DFT results

When CNH2 adsorbed on Cu(111) is calculated with rev-vdW-DF2, the closest C(ads)–Cu(surf) contact is 1.91 Å, the intramolecular C–N bond length of the adsorbed species is 1.33 Å and the intramolecular N–H bond length of the adsorbed species is 1.02 Å.